At the r2SCAN level, BaAg₆In₆ (Immm) shows an electrons per atom (filled shells, In 5p) of 2.3 and a band centre from the Fermi level (filled shells, In 5p) of -3.04 eV.
According to r2SCAN, Cs₂Tl₃Bi (C2/c) has an electrons per atom (filled shells, Cs 5p) of 5.9, a band centre from the Fermi level (filled shells, Cs 5p) of -10.02 eV, an electrons per atom (filled shells, Tl 6s) of 1.6, a band centre from the Fermi level (filled shells, Tl 6s) of -5.80 eV, an electrons per atom (filled shells, Tl 6p) of 1.7 and an electrons per atom (filled shells, Bi 6s) of 1.7.
According to r2SCAN+rVV10, CsTlTiTe₃ (C2/c) has an electrons per atom (filled shells, Cs 5p) of 6.0, a band centre from the valence band top (filled shells, Cs 5p) of -8.79 eV, an electrons per atom (filled shells, Tl 6s) of 1.9, a band centre from the valence band top (filled shells, Tl 6s) of -5.08 eV, an electrons per atom (filled shells, Tl 6p) of 1.2 and an electrons per atom (filled shells, Ti 3d) of 2.7.
According to r2SCAN+rVV10, SnI2 (C2/m) has an electrons per atom (filled shells, Sn 5s) of 2.0, a band centre from the valence band top (filled shells, Sn 5s) of -5.71 eV, an electrons per atom (filled shells, Sn 5p) of 1.7, an electrons per atom (filled shells, I 5p) of 5.2 and a band centre from the valence band top (filled shells, I 5p) of -2.22 eV.
According to r2SCAN, Ca₆Ga₂O (P2₁/c) has an electrons per atom (filled shells, Ga 4s) of 1.6, a band centre from the Fermi level (filled shells, Ga 4s) of -5.63 eV, an electrons per atom (filled shells, Ga 4p) of 3.7, a band centre from the Fermi level (filled shells, Ga 4p) of -0.94 eV, an electrons per atom (filled shells, O 2p) of 5.4 and a band centre from the Fermi level (filled shells, O 2p) of -4.90 eV.
At the r2SCAN level, Mn2ZnGa2 (C2/m) shows an electrons per atom (filled shells, Mn 3d) of 5.6, a band centre from the Fermi level (filled shells, Mn 3d) of -3.19 eV, an electrons per atom (filled shells, Zn 3d) of 10, a band centre from the Fermi level (filled shells, Zn 3d) of -7.54 eV, an electrons per atom (filled shells, Ga 4s) of 1.3 and a band centre from the Fermi level (filled shells, Ga 4s) of -6.60 eV.
At the r2SCAN level, HfZr₂Ir₂In₃ (Amm2) shows an electrons per atom (filled shells, Hf 5d) of 3.0, a band centre from the Fermi level (filled shells, Hf 5d) of -2.92 eV, an electrons per atom (filled shells, Zr 4d) of 3.0, a band centre from the Fermi level (filled shells, Zr 4d) of -2.72 eV, an electrons per atom (filled shells, Ir 5d) of 8.0 and a band centre from the Fermi level (filled shells, Ir 5d) of -3.27 eV.
According to r2SCAN+rVV10, FeTaSe₄ (P2/m) has an electrons per atom (filled shells, Fe 3d) of 6.2, a band centre from the Fermi level (filled shells, Fe 3d) of -4.41 eV, an electrons per atom (filled shells, Ta 5d) of 3.7, an electrons per atom (filled shells, Se 4p) of 4.5 and a band centre from the Fermi level (filled shells, Se 4p) of -3.12 eV.
According to r2SCAN, La₂Pd₁₅Ag₂ (R-3m) has an electrons per atom (filled shells, Ag 4d) of 9.8 and a band centre from the Fermi level (filled shells, Ag 4d) of -4.36 eV.
According to r2SCAN+rVV10, C18H32MnN2O8P2 (P-1) has an electrons per atom (filled shells, C 2p) of 2.8, a band centre from the valence band top (filled shells, C 2p) of -6.11 eV, an electrons per atom (filled shells, P 3p) of 1.3, a band centre from the valence band top (filled shells, P 3p) of -7.16 eV, an electrons per atom (filled shells, O 2p) of 5.0 and a band centre from the valence band top (filled shells, O 2p) of -5.15 eV.
According to r2SCAN, K₃Pr(PO₄)₂ (P2₁/m) has an electrons per atom (filled shells, K 3p) of 6.0, a band centre from the valence band top (filled shells, K 3p) of -11.50 eV, an electrons per atom (filled shells, Pr 5d) of 1.2, a band centre from the valence band top (filled shells, Pr 5d) of -3.35 eV, an electrons per atom (filled shells, P 3p) of 1.1 and a band centre from the valence band top (filled shells, P 3p) of -4.75 eV.
At the r2SCAN level, Y₂NiIr₄P₃ (P-4m2) shows an electrons per atom (filled shells, Y 4d) of 2.2, a band centre from the Fermi level (filled shells, Y 4d) of -3.30 eV, an electrons per atom (filled shells, Ni 3d) of 8.8, a band centre from the Fermi level (filled shells, Ni 3d) of -2.15 eV, an electrons per atom (filled shells, Ir 5d) of 7.9 and a band centre from the Fermi level (filled shells, Ir 5d) of -3.88 eV.
According to r2SCAN, Y₂Pd₂In (P4/mbm) has an electrons per atom (filled shells, In 5p) of 2.3 and a band centre from the Fermi level (filled shells, In 5p) of -2.14 eV.
At the r2SCAN+rVV10 level, BaMgAs2 (Fmm2) shows an electrons per atom (filled shells, Ba 5p) of 6.0, a band centre from the Fermi level (filled shells, Ba 5p) of -13.47 eV, an electrons per atom (filled shells, As 4s) of 1.8, a band centre from the Fermi level (filled shells, As 4s) of -10.34 eV, an electrons per atom (filled shells, As 4p) of 4.4 and a band centre from the Fermi level (filled shells, As 4p) of -2.35 eV.
At the r2SCAN+rVV10 level, Ba₄PS₂ (Cmcm) shows an electrons per atom (filled shells, Ba 5p) of 6.0, a band centre from the Fermi level (filled shells, Ba 5p) of -14.28 eV, an electrons per atom (filled shells, P 3p) of 4.9, a band centre from the Fermi level (filled shells, P 3p) of -1.91 eV, an electrons per atom (filled shells, S 3p) of 5.5 and a band centre from the Fermi level (filled shells, S 3p) of -3.67 eV.
According to r2SCAN+rVV10, La₅As₄N (I4) has an electrons per atom (filled shells, As 4p) of 3.8, a band centre from the valence band top (filled shells, As 4p) of -1.47 eV, an electrons per atom (filled shells, N 2p) of 4.0 and a band centre from the valence band top (filled shells, N 2p) of -1.66 eV.
According to r2SCAN+U+rVV10, MgCr2F12 (P-1) has an electrons per atom (filled shells, Cr 3d) of 3.6, a band centre from the valence band top (filled shells, Cr 3d) of -4.65 eV, an electrons per atom (filled shells, F 2p) of 5.5 and a band centre from the valence band top (filled shells, F 2p) of -3.16 eV.
At the r2SCAN level, Sr₂Ru₂Ge₂C (C2/m) shows an electrons per atom (filled shells, C 2p) of 3.1 and a band centre from the Fermi level (filled shells, C 2p) of -4.01 eV.
According to r2SCAN, LaNiCuGa₂ (P4/nmm) has an electrons per atom (filled shells, Cu 3d) of 9.7, a band centre from the Fermi level (filled shells, Cu 3d) of -3.17 eV, an electrons per atom (filled shells, Ga 4s) of 1.2, a band centre from the Fermi level (filled shells, Ga 4s) of -6.40 eV, an electrons per atom (filled shells, Ga 4p) of 2.4 and a band centre from the Fermi level (filled shells, Ga 4p) of -2.56 eV.
At the r2SCAN level, ordered Ga₀.₅Al₀.₅N (Pmc2₁) shows an electrons per atom (filled shells, N 2p) of 4.4 and a band centre from the valence band top (filled shells, N 2p) of -2.48 eV.
At the r2SCAN+rVV10 level, Cs3Ag2HgCl9 (P-3m1) shows an electrons per atom (filled shells, Cl 3p) of 5.6 and a band centre from the Fermi level (filled shells, Cl 3p) of -2.26 eV.
At the r2SCAN level, BaV₆S₈ (R-3) shows an electrons per atom (filled shells, Ba 5p) of 6.0, a band centre from the Fermi level (filled shells, Ba 5p) of -13.29 eV, an electrons per atom (filled shells, V 3d) of 3.8, a band centre from the Fermi level (filled shells, V 3d) of -2.08 eV, an electrons per atom (filled shells, S 3p) of 4.8 and a band centre from the Fermi level (filled shells, S 3p) of -3.91 eV.
According to r2SCAN, Ba₂Pt₃Sn₄Ge (P-4m2) has an electrons per atom (filled shells, Ba 5p) of 6.0, a band centre from the Fermi level (filled shells, Ba 5p) of -13.51 eV, an electrons per atom (filled shells, Pt 5d) of 9.1, a band centre from the Fermi level (filled shells, Pt 5d) of -3.23 eV, an electrons per atom (filled shells, Sn 5s) of 1.5 and a band centre from the Fermi level (filled shells, Sn 5s) of -7.48 eV.
According to r2SCAN+U, Mg₂FeSbO₆ (R3) has an electrons per atom (filled shells, O 2p) of 5.2 and a band centre from the valence band top (filled shells, O 2p) of -2.29 eV.